formula  space group  case  functional  result  expt.
tetragonal Lu2TaO4(AsO4)  I-4  -  r2SCAN  volume 11.7 Å³/atom  -
cubic vanadium dioxide  Fd-3m  -  PBE  largest atomic moment 0.74 μB; magnetisation 0.17 T; size of the spin polarisation at Fermi level 84 %; lead of parallel spins over the best other order 18 meV per magnetic atom  -
rhombohedral PbNiF8  R-3  -  r2SCAN  magnetic moment 0.00 μB/atom  -
TiV3Al2C2  P3m1  -  r2SCAN  formation energy -0.64 eV/atom  -
orthorhombic U3Co2Si7  Cmmm  -  r2SCAN  volume 16.4 Å³/atom  -
monoclinic AgMnFeO4  P2/c  -  r²SCAN+U  largest atomic moment 3.97 μB; magnetisation 0.00 T; lead of parallel spins over the best other order -24 meV per magnetic atom  -
hexagonal BaZnGe  P63/mmc  -  r2SCAN  shear modulus 33.2 GPa; Young's modulus 80 GPa  -
cubic MnAs3  Im-3  -  r2SCAN  density 5.61 g/cm³; energy above competing phases 61 meV/atom; cohesive energy 3.12 eV/atom; states at Fermi level 0.40 per eV per atom  -
cubic K2CuRhBr6  Fm-3m  -  r²SCAN+rVV10  formation energy -1.04 eV/atom  -
tetragonal CoNi3Pt4  P4/mmm  -  r2SCAN  volume 13.2 Å³/atom  -
rhombohedral lithium phosphide  R3m  -  LAK  density 1.48 g/cm³  Li3P (hexagonal, P63/mmc): density = 1.43 g/cm³
tetragonal CsFe2F7  P4/mbm  transition: Néel  r²SCAN+U fit to orders, Monte Carlo  Néel temperature by the fit to orders 275 K  -
CaSiF6  P312  start: r²SCAN  GW (G0W0 from r²SCAN)  calculated band gap 13.10 eV  -
Cs3AgGe4  Pmmn  -  r²SCAN+rVV10  bulk modulus 20 GPa  -
rhombohedral VReCl6  R3  -  r²SCAN+U  calculated band gap 1.23 eV  -
rhombohedral La2Cd3Sn3  R-3m  -  PBEsol  magnetic moment 0.00 μB/atom  -
Nb2N3  Pnma  -  r2SCAN  formation energy -1.07 eV/atom  -
monoclinic iron(III) phosphate  C2  -  HSE06  calculated band gap 4.33 eV  -
tetragonal Ba2CuWO6  I4/mmm  -  r2SCAN  density 7.61 g/cm³; cohesive energy 5.80 eV/atom  -
NaSrP  P-62m  gap: HSE06, wavelength: 589, thickness: 500  an independent-particle absorption spectrum (r²SCAN, shifted to HSE06's gap)  calculated height of the onset of absorption above the band gap 0.05 eV; refractive index at 589 nm 3.09; birefringence at 589 nm 0.163  -
rhombohedral Ba2BiSbO6  -  -  DD-r²SCANH with spin-orbit coupling  excess of the least direct gap over the band gap by DD-r2SCANH 1.12 eV  -
orthorhombic Tl2AgCuTe2  Pmn21  -  HSE06  calculated band gap 1.01 eV  -
cubic cesium auride  Fm-3m  -  HSE06  calculated least direct gap 2.50 eV  -
tetragonal Bi2NBr2F  P-4m2  -  r²SCAN+rVV10  calculated least direct gap 1.98 eV  -
monoclinic N2S3O  Cc  -  r²SCAN+D4  density 2.10 g/cm³; energy above competing phases 388 meV/atom  -
Ti6SnBSb  P-6  no spin  r2SCAN  density 5.95 g/cm³; cohesive energy 4.99 eV/atom; states at Fermi level 0.504 per eV per atom  -
tetragonal YPdSi  P4/nmm  -  r2SCAN  formation energy -0.89 eV/atom  -
tetragonal Ta8HgSe  P4mm  compare: mixture  PBE  volume in PBE 19.35 Å³ per atom; formation energy in PBE -0.051 eV per atom  -
trigonal MgNiO(OH)F  P3m1  -  HSE06  formation energy -2.15 eV/atom  -
Sr2Bi2Ni3O12  P312  -  r2SCAN  largest atomic moment 1.62 μB; magnetisation 0.00 T; lead of parallel spins over the best other order -2 meV per magnetic atom  -
double perovskite strontium cobalt tungstate  I4/m  -  r2SCAN  formation energy -2.62 eV/atom  -
orthorhombic Ag3Zn4Fe3S10  Pmm2  -  r2SCAN  formation energy -0.59 eV/atom  -